First-principles data

binary-encounter-Bethe (BEB) theory on G0W0 levels//ωB97X-D3(BJ) gives gaseous SiFBrI (name: bromofluoroiodosilyl radical) (remark: not checked against measurements) an electron energy at the peak of the ionization cross section of 63 eV.

binary-encounter-Bethe (BEB) theory on G0W0 levels//ωB97X-D3(BJ) predicts that gaseous InMe(NHtBu) (name: (tert-butylamido)(methyl)indium) (remark: not checked against measurements) has an electron energy at the peak of the ionization cross section of 72 eV.

binary-encounter-Bethe (BEB) theory on G0W0 levels//ωB97X-D3(BJ) predicts that gaseous Al(SiH3)Cl2 (name: dichloro(silyl)aluminium) (remark: not checked against measurements) has an electron energy at the peak of the ionization cross section of 62 eV.

binary-encounter-Bethe (BEB) theory on G0W0 levels//ωB97X-D3(BJ) predicts that gaseous GeMe3(OtBu) (name: (tert-butoxy)trimethylgermane) (remark: not checked against measurements) has an electron energy at the peak of the ionization cross section of 72 eV.